Simulation summary

Formula  Case  Theory  Remark  Heat of solution from its element [eV]
tetragonal dimolybdenum nitride  dilute B_N center  r2SCAN  with a chemical potential of -1.09 eV for the replaced atom  -0.48